* Sc3Zr2Co4Pd6Al5 [I-4m2]: DFT (r2SCAN) B0 142 GPa